{"formula": "gas-phase dissociation TiCl3(hfac)⁺ → TiCl3⁺ + hfac", "case": "hfac: hexafluoroacetylacetonato", "xc": "ωB97M-V//ωB97X-D3(BJ)", "remark": "not checked against measurements", "0 K dissociation energy [eV]": 2.68}
{"formula": "a-GaZnO (Ga:Zn = 1:1)", "case": "O atom (neighbours Ga at 1.85 Å (which has 4 O), Zn at 1.95 Å (4 O), Zn at 1.98 Å (4 O)), defect-free, quenched sample 2, rearranged to a lower form, 1 eV broadening, energy scale calibrated to ZnO's measured peak", "xc": "r2SCAN with half a core hole", "remark": "such values missed their lab check; a learned potential made the glass", "leading-edge position of the O K-edge XAS at σ_abs = 0.25 Mb [eV]": 531.92, "E_centroid (O K-edge XAS, 528–548 eV) [eV]": 538.91, "position of the 1st of 3 absorption peaks at the O K edge [eV]": 535.3, "E_peak (O K-edge XAS, 2nd of 3 peaks) [eV]": 538.2, "O K-edge XANES peak position (peak 3 of 3) [eV]": 543.6}
{"formula": "Ta2C", "sg": "P-3m1", "case": "Ge migration by the vacancy mechanism, on Ta's site, paired with a vacancy of Ta, rich limits set by the pure elements or spontaneous vacancies, ignoring other compounds", "xc": "RPBE on r2SCAN geometries", "remark": "the same calculation in r2SCAN missed its lab check; diffusion in real samples may be far faster", "Ta-rich activation energy for diffusion via equilibrium vacancies [eV]": 7.94, "C-rich activation energy for diffusion via equilibrium vacancies [eV]": 6.94}
{"formula": "RhCl(PF3)2···CH3CH(CH3)OH reactant complex on the gas-phase protonolysis pathway to Rh(CH3CH(CH3)O)(PF3)2 + HCl", "case": "singlet", "xc": "PBE0-D3(BJ)//ωB97X-D3(BJ)", "remark": "not checked against measurements", "enthalpy relative to the separated reactants at 298 K [kJ mol⁻¹]": -117.7}
{"formula": "SiH2I2 adsorbed on Si-terminated tetragonal MoSi2(112) precovered with 3.6 (Cp) per nm²", "case": "1.65 nm² cell", "xc": "r2SCAN+rVV10//rev-vdW-DF2", "remark": "the same calculation in rev-vdW-DF2 missed its lab check on clean surfaces; the search may have missed a lower arrangement of the layer", "E_ad (negative = bound) [eV]": -0.43}
{"formula": "solid Re(C10H8N)(CO)3 (C10H8N has SMILES C1=C[N-]C(=C2C=CC=C2)C=C1)", "case": "molecular crystal, space group P21/c, 4 formula units per primitive cell", "xc": "r2SCAN+rVV10//rev-vdW-DF2", "remark": "the same calculation in rev-vdW-DF2 missed its lab check on differences between like compounds", "electronic energy change on sublimation (no vibrational terms) [kJ mol⁻¹]": 132.0, "heat of sublimation at 298 K [kJ mol⁻¹]": 126.3}
{"formula": "OH-terminated amorphous SiO2 (4.1 OH nm⁻²)", "case": "band of the symmetric N-C stretch of CH3 bonded to N (one mode per cell) at the reacting site before the step O-H* + O-SiMe2(NMe2)* → (O)2SiMe2* + HNMe2 (earlier: SiMe2(NMe2)2 binds at O-H and loses NMe2 as HNMe2), 1.5 nm² cell", "xc": "PBEsol", "remark": "one small patch, and a learned potential made the glass", "average length of the stretching bonds [Å]": 1.467}
{"formula": "Ni(CO)4 adsorbed on the C2H5-precovered (4.3 nm⁻²), Al/Ni-terminated NiAl(110) surface", "case": "0.94 nm² cell", "xc": "r2SCAN+rVV10//rev-vdW-DF2", "remark": "the same calculation in rev-vdW-DF2 missed its lab check on clean surfaces; the layer rearranges into a higher form than its reference, and a lower one may exist", "E_ad (negative = bound) [eV]": -1.95, "ΔE_ads relative to the clean surface (positive = weaker adsorption) [eV]": 0.17}
{"formula": "Ta", "sg": "Im-3m, No. 229", "case": "interstitial iridium", "xc": "r2SCAN", "remark": "not checked against measurements", "solution energy of Ir relative to bulk Ir [eV]": 2.43}
{"formula": "Si", "sg": "Fd-3m, No. 227", "case": "S replacing Si at a full screw dislocation, Burgers vector 1/2⟨110⟩, line along ⟨110⟩, core structure: glide set, reconstructed with a double period, one defect per 15.4 Å of line", "xc": "r2SCAN", "remark": "this method missed its lab check; the clean core has a lower form, which was corrected for", "E_b to the dislocation (E_b > 0 attractive), E_F at midgap, q_core = 0, q_bulk = +1 [eV]": 1.36, "dislocation binding energy of the defect with charge +1, positive if attractive [eV]": 1.22, "dislocation binding energy of the defect with charge 0, positive if attractive [eV]": 1.56}
{"formula": "gas-phase dissociative ionization e⁻ + MnCp(CO)2(N2) → MnCp(CO)2⁺ + N2 + 2 e⁻", "xc": "r2SCAN-D4//ωB97X-D3(BJ)", "remark": "a ground state's spin is unsure", "thermochemical threshold at 0 K [eV]": 8.40}
{"formula": "RhCl(CO)2* → RhCl(CO)* + CO* reaction on Si-precovered (12.6 Si/nm²), Si-terminated RhSi(011) of MnP type with axes b < a < c", "case": "1.58 nm² cell", "xc": "RPBE//rev-vdW-DF2", "remark": "the search may have missed a lower arrangement of the layer; only an estimate, as no saddle converged", "transition-state energy referenced to the vapor-phase reactant [eV]": -0.82, "TS energy shift, covered minus clean surface, gas-referenced [eV]": 1.04}
{"formula": "Ru(10-10) with 1.1 F per nm² on its terrace", "case": "etch step *RuO + *F → RuOF(g) (the Ru is an adatom, and takes F from the terrace), 0.92 nm² cell", "xc": "transition-state theory on rev-vdW-DF2//r2SCAN+rVV10", "remark": "not checked against measurements; its electronic state is in doubt; r2SCAN+rVV10's magnetism here may be an artefact; the products lie above the transition state", "log10 of the first-order rate constant k (s⁻¹) for crossing the barrier at 25 °C": 5.8, "log10 of the first-order rate constant k (s⁻¹) for crossing the barrier at 250 °C": 8.8, "log10 of the first-order rate constant k (s⁻¹) for crossing the barrier at 600 °C": 10.4}
{"formula": "free-standing (111) slab of polar orthorhombic (Pca21) HfO2 with 6 cation layers", "case": "polar axis c, with 1 × (OH⁻ added on the positive face and H⁺ added on the negative face), doped with 1 Al for Hf and 1 interstitial H per 45 Å² cell, dopants in the middle layers", "xc": "r2SCAN+rVV10", "remark": "not checked against measurements", "dissolution energy of aluminium from α-alumina and H2O, with monoclinic HfO2 as by-product [eV per Al]": 1.036}
{"formula": "hydroxylated monoclinic HfO2(-111), with 2.3 terminal OH, 2.3 bridging OH and 2.3 H2O per nm²", "case": "C atom (in C2H5Zn; bonded to 3 H and C) of the adsorbed product of the step O-H* + ZnEt2 → O-ZnEt* + C2H6, coverage 0.76 per nm²", "xc": "r2SCAN on r2SCAN+rVV10 geometries", "remark": "the product may have lower forms", "Bader charge on C in the ground state [e]": 0.02, "C Bader charge (core-hole state, incl. hole charge) [e]": -1.09, "gain in QTAIM electron population of the adsorbate due to the core hole (exaggerates the charge transfer)": 0.14}
{"formula": "Ni", "sg": "Fm-3m, No. 225", "case": "freestanding [110]-oriented nanowire, 0.87 nm in diameter,, 14 atoms per repeat", "xc": "PBEsol", "N_broken/N_bulk for bonds no longer than 2.94 Å in the ideal cut [%]": 25, "fraction of undercoordinated atoms in the ideal bulk-cut structure [%]": 71}
{"formula": "a free-standing (101) film of 8 cation layers cut from polar orthorhombic (Pca21) Hf0.5Zr0.5O2", "case": "polar axis c, Hf and Zr in alternate planes, 1×2 cell, with 1 × (O²⁻ added on the positive face and O²⁻ taken off on the negative face) per 74 Å² cell", "xc": "one-shot HSE06 on r2SCAN+rVV10 orbitals and geometries", "remark": "this method missed its lab check; the k-mesh can miss a band edge", "E_vac − E_VBM(bulk) at the positive polar surface [eV]": 7.83, "IP (bulk VBM, P⁻ surface) [eV]": 7.14}
{"formula": "N on O's site in amorphous Ga-Zn oxide (Ga:Zn = 5:1)", "case": "mean over 11 sites with 3 Ga around the defect's anion, Fermi level at the conduction band minimum, against ½N2 and ½O2", "xc": "HSE06", "remark": "a learned potential made the glass; not checked against measurements, and a related check on crystals missed; a single hole may be bound too weakly", "formation energy at charge 0 [eV]": 4.61}
{"formula": "clean NiSi(010) slab (Miller indices referred to the Pnma cell with b shortest)", "case": "N atom (bonded to 2 C and Ta, and to Ni of the surface) of intact adsorbed Ta(NtBu)(NEt2)3, coverage 0.44 per nm²", "xc": "r2SCAN ΔSCF on r2SCAN+rVV10 geometries", "remark": "not checked against measurements; the thin slab distorts; the surface is metastable, as it has a lower form", "core-level N 1s binding-energy shift (relative to N bonded to 2 C and Ta in gaseous Ta(NtBu)(NEt2)3, after adding the adsorbate-free surface's work function) [eV]": 0.38, "initial-state part of the N 1s shift (relative to N bonded to 2 C and Ta in gaseous Ta(NtBu)(NEt2)3, after adding the adsorbate-free surface's work function) [eV]": 2.31, "final-state (screening) part of the N 1s shift (relative to N bonded to 2 C and Ta in gaseous Ta(NtBu)(NEt2)3, after adding the adsorbate-free surface's work function) [eV]": -1.93}
{"formula": "PdSi", "sg": "Pnma", "case": "added Cl atom, having taken the site of one Si, which it pushed off", "xc": "r2SCAN", "relaxation volume in a 192-site supercell [Å³]": 29.0, "minimum interatomic distance between the defect atom and Pd [Å]": 2.51, "Bader charge of the Cl defect atom [e]": -0.56}
{"formula": "theta-Al2O3", "case": "defect pair of the oxygen vacancy and the oxygen vacancy, charge -1, spin 1/2, on the O site with 3 Al at a mean 1.83 Å and the O site with 3 Al at a mean 1.79 Å, about C1 symmetry, nucleus: Al with 6 O at 1.84 to 2.04 Å, 5.28 Å from the atom with the most spin", "xc": "PBEsol on HSE06 geometries", "remark": "the isotropic part lacks core polarization", "isotropic hyperfine parameter a for ²⁷Al [MHz]": 57.2, "²⁷Al dipolar hyperfine coupling b (A_∥ = a_iso + 2b) [MHz]": 0.49}
{"formula": "non-crystalline In–Ga–Zn oxide with [In]:[Ga]:[Zn] = 2:1:3", "case": "O atom (bonded to 2 In and 1 Ga; to 1 In, 1 Ga and 1 Zn without the defect; 1.61 Å from the defect) at interstitial H (charge -1; as a hydroxyl; nearest metals Zn at 2.5 Å, Ga at 2.7 Å, Zn at 2.7 Å, In at 2.9 Å and In at 2.9 Å)", "xc": "LAK on r2SCAN geometries", "remark": "such values missed their lab check; a learned potential made the glass; it may ionize in a larger cell; metals trap two of the electrons, and in HSE06 such forms are almost never as stable as charge +1; includes a lasting rearrangement of the glass", "¹⁷O quadrupole coupling C_Q (eQV_zz/h) [MHz]": -3.37}
{"formula": "hydrogen interstitial (H_i) in a-In-Sn-Zn-O with In:Sn:Zn = 4:1:1", "case": "mean over sites", "xc": "HISS", "remark": "a learned potential made the glass; not checked against measurements; in r2SCAN it would probably ionise first at some sites; a larger cell would probably lower r2SCAN's barrier at some sites", "ΔE‡ of the lowest-barrier H hop among metals, defect charge -1 [eV]": 0.84}
{"formula": "hydroxylated hexagonal La2O3(0001) with a surface OH concentration of 10.0 × 10¹⁴ cm⁻²", "case": "surface O atom (bonded to H and 2 La, and to Hf of the adsorbate; donating an H bond to O; 0.1 Å above the adsorbate-free surface's top heavy atom) beside the adsorbed product of the step O-H* + Hf(NEtMe)4 → O-Hf(NEtMe)3* + HNEtMe, coverage 0.83 per nm²", "xc": "r2SCAN ΔSCF on r2SCAN+rVV10 geometries", "remark": "its lab check passed, but had no case like this; one of several forms of this termination; the surface is metastable, as it has a lower form; the product may have lower forms; a little less sure, as it converged slowly", "O 1s core ionization energy (relative to the vacuum level of the surface with no adsorbate, calibrated using one experimental peak) [eV]": 534.72}